First-principles data

SrCaAg (space group C2/m), (110) surface, 4.0 Å film; HISS; electronic density of states near the Fermi level (within about 0.2 eV) 0.769 states/eV per atom